A-lanthanum oxide, interstitial oxygen adjacent to interstitial oxygen, charge -1, spin 1/2, about C1 symmetry, nucleus: La with 7 O at 2.34 to 2.75 Å, 4.83 Å from the atom with the most spin
functional: DD-PBE0 on HSE06 geometries
remark: this charge is never the stable one
site spin magnetisation (Voronoi-cell integration): 0.006 electrons

baddeleyite-type hafnium oxide, tin atom occupying a hafnium lattice site adjacent to a tungsten atom occupying a hafnium lattice site, charge 0, spin 1, about C1 symmetry, nucleus: W with 7 O at 2.02 to 2.19 Å, part of the defect and with the most spin
functional: HSE
site spin magnetisation (Voronoi-cell integration): 1.510 electrons
atomic s spin population ρs (PAW sphere): 0.071 electrons
integrated p spin density inside the atomic PAW sphere: 0.006 electrons
d-orbital spin population in the atom's PAW sphere: 1.435 electrons
f-projected spin magnetization within the atom's PAW sphere: 0.001 electrons

monoclinic zirconia (P2₁/c), fluorine atom occupying an oxygen lattice site adjacent to a hafnium atom occupying a zirconium lattice site, charge 0, spin 1/2, on the O site with 3 Zr at a mean 2.09 Å, about C1 symmetry, nucleus: F with 1 Hf at 2.12 Å and 2 Zr at 2.23 to 2.29 Å, part of the defect, 2.23 Å from the atom with the most spin
functional: r2SCAN on HSE06 geometries
site spin magnetisation (Voronoi-cell integration): 0.039 electrons

zinc-blende indium phosphide (F4̄3m), nitrogen atom occupying a phosphorus lattice site adjacent to a phosphorus-on-indium antisite, charge +1, spin 1/2, about C3v symmetry, nucleus: In with 4 P at 2.55 to 2.56 Å, 4.43 Å from the atom with the most spin, mean of 3 alike
functional: PBEsol on HSE06 geometries
remark: this charge is never the stable one
site spin magnetisation (Voronoi-cell integration): -0.001 electrons

cubic gallium phosphide, osmium atom occupying a gallium lattice site, charge 0, spin 1/2, about C3v symmetry, nucleus: Os with 4 P at 2.27 to 2.30 Å, part of the defect and with the most spin
functional: DD-PBE0 on HSE06 geometries
site spin magnetisation (Voronoi-cell integration): 0.432 electrons

rutile SnO2 (P42/mnm), Hg on Sn's site, charge 0, spin 1, about D2h symmetry, nucleus: Sn with 6 O at 2.06 to 2.07 Å, 5.73 Å from the atom with the most spin, mean of 8 alike
functional: PBEsol on HSE06 geometries
site spin magnetisation (Voronoi-cell integration): 0.000 electrons

θ-Al2O3 (C2/m), Si on Al's site next to interstitial H, charge +1, spin 1/2, on the Al site with 4 O at a mean 1.77 Å, about C1 symmetry, nucleus: Si with 4 O at 1.66 to 1.70 Å, part of the defect, 1.92 Å from the atom with the most spin
functional: r2SCAN on HSE06 geometries
remark: this charge is never the stable one
site spin magnetisation (Voronoi-cell integration): 0.049 electrons

bixbyite yttrium oxide, nickel atom occupying an yttrium lattice site, charge -2, spin 1/2, on the Y site with 6 O at a mean 2.28 Å, about C1 symmetry, nucleus: Y with 6 O at 2.21 to 2.35 Å, 3.21 Å from the atom with the most spin
functional: PBEsol on HSE06 geometries
site spin magnetisation (Voronoi-cell integration): -0.008 electrons